rev-vdW-DF2 gives CH3CH2NHCH3 adsorbed on the Co/Si-terminated CoSi2(110) surface a shortest bond from adsorbate N to surface Co of 2.11 Å, a C-C bond length within the adsorbate of 1.52 Å and a longest C-N bond length within the adsorbate of 1.49 Å.